| crystal | space group | system | method | remark | intragrain lattice thermal conductivity along a for a grain size of 100 nm [W m⁻¹ K⁻¹] | lattice contribution to the thermal conductivity along b within one grain of size 100 nm [W m⁻¹ K⁻¹] | lattice thermal conductivity along the c axis within a single 100 nm grain [W m⁻¹ K⁻¹] |
|---|---|---|---|---|---|---|---|
| Sr₂LaNbN₄ | Pmn2₁ | T = 600 K | r²SCAN | - | 2.7 | 1.8 | 3.5 |
| SrRuIrO6 | P312 | at 300 K | r²SCAN | - | 5.1 | 5.1 | 2.3 |
| calcium cyanamide | R3̄m | T = 600 K | r²SCAN | - | 4.8 | 4.8 | 5.1 |
| Er₃NiGaS₇ | P6₃ | T = 600 K | r²SCAN | - | 0.68 | 0.68 | 1.0 |
| olivine-type NaErGeO₄ | - | T = 600 K | r²SCAN | - | 1.7 | 2.5 | 1.8 |
| tantalum triselenide | P2₁/m | T = 300 K | r2SCAN+rVV10 | metallic, and in good metals electrons carry most of the heat; the lattice part leaves out scattering by electrons, so may be too high | 0.47 | 5.7 | 0.91 |
| CrW3S8 | P-6m2 | at 600 K | r2SCAN+rVV10 | metallic, and in good metals electrons carry most of the heat; the lattice part leaves out scattering by electrons, so may be too high | 32 | 32 | 0.31 |
| CuPdP₂O₇ | C2/c | T = 600 K | r²SCAN | - | 2.5 | 1.6 | 2.1 |
| Cs2ThF6 | Immm | at 300 K | r²SCAN | - | 2.0 | 0.97 | 0.76 |
| CrSnSe₃ | P2₁/m | T = 300 K | r2SCAN+rVV10 | metallic, and in good metals electrons carry most of the heat; the lattice part leaves out scattering by electrons, so may be too high | 2.4 | 4.2 | 0.38 |
| ordered Sr₀.₆₂₅Ca₀.₃₇₅Te | R3̄m | T = 300 K | r2SCAN+rVV10 | - | 3.8 | 3.8 | 4.0 |
| SrWN3 | P1 | at 300 K | r²SCAN | - | 6.7 | 3.5 | 3.3 |
| SrLaAgTe₂Se | Cmcm | T = 300 K | r2SCAN+rVV10 | - | 1.4 | 0.72 | 0.94 |
| BaHo₂PdO₅ | P4/mbm | T = 300 K | r²SCAN | - | 2.4 | 2.4 | 3.1 |
| strontium lutetium oxide | Pnma | T = 600 K | r²SCAN | - | 1.8 | 4.0 | 1.7 |
| SrMn2P2 | I4/mmm | at 300 K | r²SCAN | - | 4.9 | 4.9 | 2.0 |
| SrGeOS₂ | P2₁2₁2₁ | T = 600 K | r²SCAN | - | 1.0 | 0.63 | 0.59 |
| Ca₂Ag₃RuO₆ | C2/m | T = 300 K | r²SCAN | - | 4.2 | 4.0 | 6.0 |
| tetragonal TmAgTe₂ | - | T = 300 K | r2SCAN+rVV10 | - | 0.98 | 0.98 | 0.72 |
| Ba₃MgSb₂O₉ | P6₃/mmc | T = 600 K | r²SCAN | - | 1.5 | 1.5 | 1.7 |
| lithium pyroarsenate | P1̄ | T = 300 K | r²SCAN | - | 4.5 | 4.4 | 4.0 |
| AgAsSeO₆ | P312 | T = 300 K | r²SCAN | - | 7.2 | 7.2 | 1.0 |
| Mn₂ZrGe₄O₁₂ | P4/nbm | T = 600 K | r2SCAN+U | - | 1.9 | 1.9 | 2.3 |
| scheelite-type YAsO4 | I41/a | at 600 K | r²SCAN | - | 5.2 | 5.2 | 3.7 |